Computed values

The etch step (*N)2(*NH)SiF + HCl(g) → (*N)2SiClF···*NH2 (HCl adding across the Si-N back bond (to *NH)) on a-Si3N4 surface model with 4.3 NH2 sites and 4.3 NH sites per nm² (at the Si initially bonded to F (1.61 Å) and three N (1.70, 1.78 and 1.82 Å), 1.16 nm² cell) was studied in r2SCAN+rVV10 (remark: a proton is already shared or passed in the adsorbed state; one patch of a glass that a learned potential made; one site of one small amorphous model; other bonds change too; the surface is metastable, as it has a lower form), where its ZPE correction to the activation energy from the adsorbed state equals 0.01 eV.

The reaction Ga-O-H* + TiCl4 → Ga-O-TiCl3* + HCl (next cycle's ligand exchange; following O-H* + GaMe3 → O-GaMe2* + CH4 and then O-GaMe2* + H2O → O-GaMe(OH)* + CH4 and then O-GaMe(OH)* + H2O → O-Ga(OH)2* + CH4; the grafted Ga is bonded to one O and one OH of the surface) on α-cristobalite SiO2(101) with a single-silanol surface concentration of 4.9 × 10¹⁴ cm⁻² (lateral cell size 1.63 nm²) was studied in r2SCAN+rVV10 (remark: the starting surface has a lower form), where its zero-point energy correction to the activation barrier from the adsorbed state equals -0.15 eV, its ZPE contribution to the barrier height measured from the separated reactants equals -0.10 eV, its vibrational zero-point contribution to the adsorption energy ΔE_ads in the pre-reaction complex equals 0.05 eV and its vibrational zero-point energy of the separated products relative to the separated reactants equals -0.11 eV.

Within r2SCAN+rVV10, the reaction C2H2(g) → C2H2* (addition to dangling bonds; one C atom bonds to the bare site) at a bare C atom on diamond(110) surface, elsewhere covered by H (with H bound to one C next to the site, in a cell of 1.07 nm²) is found to have a zero-point energy correction to the activation barrier from the adsorbed state of -0.01 eV, a ZPE contribution to the barrier height measured from the separated reactants of 0.01 eV, a vibrational zero-point contribution to the adsorption energy ΔE_ads in the pre-reaction complex of 0.03 eV and a ΔZPE of reaction from the separated reactants to the product of 0.12 eV.

Within r2SCAN+rVV10, the reaction O-Ta(NtBu)(NEt2)2* + H2O → O-Ta(NtBu)(NEt2)(OH)* + HNEt2 (co-reactant's ligand exchange; following O-H* + Ta(NtBu)(NEt2)3 → O-Ta(NtBu)(NEt2)2* + HNEt2; the grafted Ta is bonded to one O and one OH of the surface) on hydroxylated hexagonal La2O3(0001) with a surface OH concentration of 10.0 × 10¹⁴ cm⁻² (lateral cell area of 1.20 nm²) is found to have a zero-point energy correction to the activation energy from the adsorbed state of -0.11 eV, a zero-point vibrational energy (ZPVE) correction to the TS energy, relative to the separated reactants of -0.01 eV, a change in the pre-reaction adsorption energy on including ZPE of 0.11 eV and a zero-point vibrational contribution to the energy of reaction, from isolated reactants to isolated products of 0.12 eV.

The ligand transfer F* + TaCl5 → Cl* + TaFCl4, which hands Cl to a top Al atom (originally bonded to 3 O and 3 F) on fluorinated α-phase Al2O3(0001) with 15.3 F per square nanometre (A = 1.37 nm² per surface cell) was studied in r2SCAN+rVV10, where its zero-point correction to the activation barrier from the adsorbed state equals 0.00 eV, its ZPE correction to E_TS (referenced to separated reactants) equals 0.01 eV and its ZPE contribution to the adsorption energy of the unreacted adsorbed state equals 0.01 eV.

The reaction Si-H* + ZrCp(NMe2)3 → Si-Zr(C5H5)(NMe2)2* + HNMe2 (ligand exchange on a hydrogen-ended surface) on Si0.5Ge0.5(100)-(2×1):H surface (one H per dimer atom) (lateral cell area of 1.22 nm²) was studied in r2SCAN+rVV10 (remark: one random arrangement of the alloy), where its zero-point energy correction to the activation energy from the adsorbed state equals -0.03 eV, its zero-point vibrational energy (ZPVE) correction to the TS energy, relative to the separated reactants equals -0.02 eV, its change in the pre-reaction adsorption energy on including ZPE equals 0.01 eV and its zero-point vibrational contribution to the energy of reaction, from isolated reactants to isolated products equals 0.11 eV.

Within r2SCAN+rVV10, the etch step (*Si)(*SiH)2Si(OCH3) + H2O(g) → (*Si)(*SiH)Si(OCH3)(OH) + *SiH2 (H2O breaking the Si-Si chain bond) on (110)-oriented silicon in which every top surface atom carries one H atom (1.25 nm² slab model) is found to have a ZPE correction to the activation energy from the adsorbed state of -0.13 eV, a zero-point vibrational energy (ZPVE) contribution to the transition state energy relative to isolated reactants of -0.07 eV, a ZPE(adsorbed reactant state) − ZPE(separated reactants) of 0.06 eV and a ΔZPE of reaction, from isolated reactants to product of 0.02 eV.

Within r2SCAN+rVV10, the reaction SiMe3(NHSiMe3) → SiMe3* + NHSiMe3* (dissociative adsorption) on bare TiN(100) (1.16 nm² cell) (remark: crowded by its periodic images; its electronic state is in doubt) is found to have a zero-point energy correction to the activation energy from the adsorbed state of -0.02 eV and a zero-point vibrational energy (ZPVE) correction to the TS energy, relative to the separated reactants of -0.02 eV.

The etch step (*Ge)2(*GeH)Ge(SH) + H2O(g) + H2O(g) → (*Ge)2Ge(OH)(SH) + *GeH2 + H2O(g) (H2O breaking the Ge-Ge dimer bond, with a second H2O as the proton's relay) on germanium (100)-(2×1) whose dimers each hold one SH and one hydrogen, with all SH on the same side of the row (Ge site with initial Ge–S 2.26 Å and Ge–Ge 2.45/2.46/2.50 Å, 1.28 nm² cell) was studied in r2SCAN+rVV10, where its zero-point correction to the activation barrier from the adsorbed state equals -0.04 eV, its ZPE correction to E_TS (referenced to separated reactants) equals 0.15 eV, its zero-point vibrational energy correction to the coadsorption energy of both reactants before reaction equals 0.19 eV and its difference in zero-point vibrational energy between the separated products and the separated reactants equals -0.01 eV.

The ligand transfer O* + BF3 → O-BF2* + F*, which hands F to a top Ga atom (originally bonded to 3 O) on bare beta-Ga2O3(010) (A = 1.37 nm² per surface cell) was studied in r2SCAN+rVV10 (remark: the surface is metastable, as it has a lower form), where its zero-point correction to the activation barrier from the adsorbed state equals -0.02 eV, its ZPE correction to E_TS (referenced to separated reactants) equals 0.02 eV, its ZPE contribution to the adsorption energy of the unreacted adsorbed state equals 0.05 eV and its ΔZPE of reaction (separated reactants → product) equals 0.03 eV.

The reaction O-SnBr3* + H2O → O-SnBr2(OH)* + HBr (co-reactant's ligand exchange; following O-H* + SnBr4 → O-SnBr3* + HBr; the grafted Sn is bonded to one O and one OH of the surface) on rutile SnO2(110), hydroxylated with 4.7 terminal OH/nm² and 4.7 bridging OH/nm² (lateral cell area of 1.29 nm²) was studied in r2SCAN+rVV10 (remark: sensitive to the slab's thickness), where its zero-point energy correction to the activation energy from the adsorbed state equals -0.14 eV, its zero-point vibrational energy (ZPVE) correction to the TS energy, relative to the separated reactants equals -0.03 eV, its change in the pre-reaction adsorption energy on including ZPE equals 0.11 eV and its zero-point vibrational contribution to the energy of reaction, from isolated reactants to isolated products equals -0.05 eV.

The reaction AlMe3 → AlMe2* + Me* (dissociative adsorption) on bare InAs(110) (1.57 nm² cell) was studied in r2SCAN+rVV10, where its zero-point energy correction to the activation energy from the adsorbed state equals -0.01 eV, its zero-point vibrational energy (ZPVE) correction to the TS energy, relative to the separated reactants equals 0.05 eV, its change in the pre-reaction adsorption energy on including ZPE equals 0.06 eV and its ΔZPE of reaction (separated reactants → product) equals 0.05 eV.